Task: estimate the r2SCAN ΔSCF result for an O atom (neighbours Ga at 1.81 Å (which has 4 O), Ga at 1.83 Å (4 O); 2.63 Å from the defect) at an O vacancy holding one H (charge +1; as H on metal; the missing O was bonded to 1 In, 2 Ga and 1 Zn; nearest metals Ga at 1.7 Å, In at 2.5 Å, Ga at 2.6 Å, Zn at 2.7 Å and Ga at 3.4 Å) in low-density a-InGaZnO$_4$ model with ρ = 5.53 g·cm⁻³ (remark: not checked against measurements; a learned potential made the glass; without the cell's charged background, about 0.2 eV higher per unit of positive charge).
Answer: E$_B$(O 1s) − ⟨E$_B$(O 1s, defect-free film)⟩ -0.51 eV